Simulation summary

[DFT (r2SCAN)] Cs2Tl3Br5 (space group C2/m): calculated band gap = 3.21 eV
[DFT (PBEsol)] BaRh2Ge2 (space group I4/mmm), (101) slab, 3.9 Å slab: work function = 4.34 eV